Computed values

2H-AlN, Tc_Al defect, charge +1, spin 1/2, about Cs symmetry, nucleus: Al with 4 N at 1.86 to 1.95 Å, 2.93 Å from the atom with the most spin; PBEsol on HSE06 geometries (remark: the isotropic part lacks core polarization); ²⁷Al isotropic hyperfine coupling constant 34.8 MHz; ²⁷Al anisotropic hyperfine constant b (A∥ = a + 2b) 2.52 MHz
Si32P4O74 model of phosphosilicate glass with one phosphorus atom per eight silicon atoms, reaction Si-O + CH3OH → Si-OCH3 + H-O of one molecule with one Si-O bond, single typical site: bond length 1.62 Å, Si under attack with 4 O neighbors, departing O with 2 Si neighbors and a bond angle of 131°; r2SCAN on r2SCAN+rVV10 geometries (remark: barely checked against measurements; the glass is a bond-switching model; probably about 0.2 eV too low, to judge by coupled cluster on molecules); transition-state energy relative to the gas-phase molecule and pristine glass 2.16 eV; barrier to reaction from the molecule's energetically most favourable state beside the bond 2.11 eV
Co(EtCp) adsorbed on Co/Si-terminated CoSi2(110); optB88-vdW//rev-vdW-DF2 (remark: the same calculation in rev-vdW-DF2 missed its lab check); formation energy w.r.t. Co(s) + CH4(g) + H2(g) 5.13 eV
a single Al adatom at an A step (with a square microfacet), with Zn in every second site of its edge, of Al(111); r2SCAN+rVV10 (remark: the adatom is metastable, as it's lower once it enters or rearranges the surface; the added element's arrangement is assumed); distance to the closest Zn atom at the foot of the step 2.63 Å; Hirshfeld local magnetic moment magnitude at the bottom of the step 0.00 μB